DFT results

vacancy-compensated In-doped rocksalt Zn0.67Mg0.33O (In on 4.17% and vacancies on 2.08% of all cation sites), stress-free, one quasi-random Zn29Mg16In2O48 cell by LDA (remark: the same calculation in r2SCAN+rVV10 missed its lab check) -> energy relative to the wurtzite phase 15.0 meV per formula unit
amorphous In-Ga-Zn-O (In:Ga:Zn = 10:1:1), H atom (of a hydroxyl; nearest O at 0.977 and 1.91 Å; its O has In at 2.23 Å (which has 6 O), In at 2.26 Å (6 O), In at 2.48 Å (6 O)) at interstitial H (charge -1; as a hydroxyl; nearest metals In at 2.4 Å, In at 2.7 Å, In at 2.8 Å, Ga at 2.9 Å and In at 3.4 Å) by r²SCAN (remark: such values missed their lab check, which had only other elements; a learned potential made the glass; the structure isn't a minimum in HSE06; it may ionize in a larger cell; metals trap two of the electrons, and in HSE06 such forms are almost never as stable as charge +1; includes a lasting rearrangement of the glass) -> ²H quadrupolar coupling constant (C_Q) 0.261 MHz, electric-field-gradient (EFG) asymmetry η 0.03